Ru(dmbd)(CO)3 adsorbed on Al-terminated RuAl(100) precovered with 1.2 dmbd per nm², 1.61 nm² cell, dmbd: 2,3-dimethylbutadiene by rev-vdW-DF2 → nearest-neighbour Ru_ads–Al_surf distance 2.82 angstrom, nearest-neighbour O_ads–Al_surf distance 1.94 angstrom, longest Ru-C bond length in the adsorbate 2.29 angstrom, longest C-C bond length in the adsorbate 1.52 angstrom, longest C-O bond length in the adsorbate 1.23 angstrom